First-principles data

Cu replacing Ga, plus added H, near the interface of an amorphous SiO₂ layer on amorphous InGaZnO₄, 2.8 Å into the amorphous InGaZnO4 from interface 1 | TASK (remark: one site in one model; one charge is only metastable; the glass itself may hold the carrier; involves a charge at which the stack's own anions bond to each other; a broken-symmetry spin state; not checked against measurements) | transition level above valence band of amorphous InGaZnO4 (+3/+2): -0.08 eV